First-principles data

At the LAK on r2SCAN geometries level, an O atom (bonded to 2 In and 1 Zn at 1.91 to 2.19 Å) in low-density a-InGaZnO4 model with ρ = 5.53 g·cm⁻³ (no defects, quench #6) (remark: such values missed their lab check; a learned potential made the glass; the sign means little, as η is near 1) shows a nuclear quadrupole coupling constant C_Q of ¹⁷O of 1.96 MHz.